Computed values

At the r²SCAN ΔSCF level, a Ga atom (neighbours O at 1.89, 1.89, 1.92 and 2.00 Å; H at 1.81 Å; nearest metal In at 3.11 Å; 1.81 Å from the defect) at an O vacancy holding one H (charge +1; as H on metal; the missing O was bonded to 3 In and 1 Ga; nearest metals Ga at 2.0 Å, In at 2.1 Å, In at 2.2 Å, In at 2.4 Å and In at 3.6 Å) in a-InGaO (In:Ga = 3:1) (remark: not checked against measurements; a learned potential made the glass; without the cell's charged background, about 0.2 eV higher per unit of positive charge) shows a Ga 2p core-level binding energy shift relative to the Ga average in the defect-free film of 0.25 eV. According to r²SCAN ΔSCF, an O atom occupying a P lattice site paired with an O atom occupying a P lattice site (O_P–O_P) in cubic gallium phosphide (charge -2, atom: Ga with 2 O at 1.97 to 1.99 Å and 2 P at 2.40 to 2.43 Å, 2.0 Å from the defect) (remark: such values missed their lab check, which had only other elements; one k-point can split like atoms by about 0.3 eV; it probably gave Ga-O's shift in GaAs the wrong sign) has a Ga 2p XPS chemical shift relative to the defect-free host of -0.37 eV. According to HSE06 ΔSCF on r²SCAN geometries, a Ta atom occupying a Zr lattice site paired with a Ga atom occupying a Zr lattice site (Ta_Zr–Ga_Zr) in monoclinic zirconia (P21/c, #14) (charge 0, atom: Ga with 6 O at 1.92 to 2.22 Å, part of the defect) (remark: such values missed their lab check, which had only other elements) has a Ga 2p BE shift referenced to the gallium-on-zirconium defect with charge -1 of 0.15 eV. At the HSE06 ΔSCF on r²SCAN geometries level, a Ga atom (neighbours O at 1.81, 1.85, 1.98 and 2.30 Å; H at 1.66 Å; nearest metal In at 3.26 Å; 1.66 Å from the defect) at an O vacancy holding one H (charge -1; as H on metal; the missing O was bonded to 2 In, 1 Ga and 1 Zn; nearest metals Zn at 1.8 Å, Ga at 2.0 Å, In at 2.2 Å, In at 2.6 Å and In at 3.3 Å) in amorphous In-Ga-Zn-O (In:Ga:Zn = 3:2:1) (remark: not checked against measurements; a learned potential made the glass; it may ionize in a larger cell; metals trap two of the electrons, and in HSE06 such forms are almost never as stable as charge +1; includes a lasting rearrangement of the glass; without the cell's charged background, about 0.2 eV higher per unit of positive charge) shows a Ga 2p core-level binding energy shift relative to the Ga average in the defect-free film of 0.18 eV. According to HSE06 ΔSCF on r²SCAN geometries, a vacant O site paired with a Ca atom occupying a Ga lattice site (Va_O–Ca_Ga) in monoclinic gallium oxide (charge -1, on the O site with 3 Ga at 1.84 to 1.94 Å and the Ga site with 6 O at 1.94 to 2.07 Å, atom: Ga with 3 O at 1.87 to 1.91 Å and 1 Ga at 2.53 Å, 1.6 Å from the defect) (remark: such values missed their lab check, which had only other elements) has a Ga 2p XPS chemical shift vs. the equivalent site in the defect-free crystal of -0.60 eV and a Ga 2p core-level binding energy shift relative to the average over Ga sites in the perfect crystal of -0.55 eV. At the HSE06 ΔSCF on r²SCAN geometries level, a Ga atom (neighbours O at 1.92, 1.95, 2.06 and 2.09 Å; H at 1.54 Å; nearest metal Ga at 3.02 Å; 1.54 Å from the defect) at an O vacancy holding one H (charge -1; as H on metal; the missing O was bonded to 3 Ga; nearest metals Ga at 1.6 Å, Ga at 1.7 Å, Ga at 2.1 Å, Ga at 3.2 Å and Ga at 3.6 Å) in amorphous Ga-Zn oxide (Ga:Zn = 5:1) (remark: not checked against measurements; a learned potential made the glass; metals trap two of the electrons; without the cell's charged background, about 0.2 eV higher per unit of positive charge) shows a Ga 2p core-level binding energy shift relative to the Ga average in the defect-free film of -0.43 eV. According to PBEsol ΔSCF on HSE06 geometries, a Ga atom (bonded to 1 H at 1.83 Å and 4 N at 1.97 to 2.02 Å; bonded to the added H; 3.5 Å into the GaN from the interface at the Ga face (0001) of GaN) at interstitial H (charge -1; 2.9 Å into the GaN from the interface at the Ga face (0001) of GaN) in a stack of pseudomorphic Al0.25Ga0.75N layer on a GaN(0001) substrate (remark: atoms' shifts narrowly missed their lab check; one small model of the interface; the alloy is an ordered stand-in) has a ΔEB(Ga 2p) with respect to the mean EB inside the GaN without the defect of -0.65 eV, a Ga 2p ΔBE (initial-state part, ref. mean BE inside GaN without the defect) of -0.63 eV and a screening contribution to the Ga 2p core-level shift, referenced to the average inside the GaN without the defect of -0.02 eV. At the HSE06 ΔSCF level, a Ga atom (bonded to 3 N at 1.92 to 1.93 Å; 2.0 Å from the defect's centre; 5.9 Å into the GaN from the interface at the Ga face (0001) of GaN) at an N vacancy (charge +1; 6.0 Å into the GaN from the interface at the N face (000-1) of GaN) in a stack of slab of GaN with Si3N4-covered polar faces (remark: atoms' shifts narrowly missed their lab check; one small model of the interface) shows a ΔBE (Ga 2p, same atom, with defect minus without) of 0.64 eV.